{"compound": "HCl-modified (4.1 nm⁻²) reconstructed a-SiO2 surface with free OH", "system": "recoil ejection of SiCl2 from the surface, single 32.21 eV recoil event, entire SiCl2 fragment knocked perpendicularly away from the surface, initially held by 2 Si–O bonds with its Si atom 1.29 Å lower than the highest atom, lateral cell area 1.45 nm², 0 K", "method": "r2SCAN molecular dynamics", "remark": "a learned potential made the glass", "maximum pull-back force F_max(SiCl2) [eV/Å]": 9.06, "increase in SiCl2 height at maximum force F_max [Å]": 0.870, "angle between the SiCl2 velocity and the surface normal at the moment of escape [°]": 5, "tangential translational energy of the SiCl2 fragment as it breaks free of the surface [eV]": 0.11, "kinetic part of the SiCl2 rovibrational energy at escape [eV]": 0.50, "slab kinetic energy as SiCl2 clears the surface [eV]": 1.79}